Computed values

| Formula | Case | Method | Result |
|---|---|---|---|
| aqueous species MoO2Cl(OH)2²⁻ | trigonal bipyramidal, doublet | B3LYP-D4/C-PCM with 12 explicit outer waters | d_avg(Mo–Cl) 2.571 Å; mean Mo–oxo bond distance 1.765 Å; mean bond length ⟨Mo–OH⟩ 2.006 Å; H-bond count with outer waters (solute as donor) 2; number of HOH···solute hydrogen bonds from the outer waters 8 |
| uncharged aqueous species [MoCl3(H2O)3] | quartet state, octahedral geometry | B3LYP-D4/C-PCM with 12 explicit outer waters | d_avg(Mo–Cl) 2.448 Å; mean molybdenum–oxygen distance for inner-sphere water ligands 2.184 Å; H-bond count with outer waters (solute as donor) 6; number of HOH···solute hydrogen bonds from the outer waters 4 |